Formula  Symmetry  Functional  Result
CdRbCsCl4  No. 107  r²SCAN+rVV10  nearest neighbours (Cd–Cl) 2.60 Å; nearest neighbours (Rb–Cl) 3.32 Å; nearest neighbours (Cs–Cl) 3.33 Å
Li2Sc2USe6  C2/m  r2SCAN meta-GGA  nearest neighbours (Sc–Se) 2.70 Å; nearest neighbours (Li–Se) 2.75 Å; nearest neighbours (U–Se) 2.81 Å
C14H23NO2  P-1  r²SCAN+rVV10  nearest neighbours (H–N) 1.04 Å; nearest neighbours (C–H) 1.08 Å; nearest neighbours (C–O) 1.26 Å; nearest neighbours (C–C) 1.39 Å
Cu3LaLi4F12  No. 204  r²SCAN+U  nearest neighbours (Cu–F) 1.97 Å; nearest neighbours (Li–F) 1.97 Å; nearest neighbours (La–F) 2.57 Å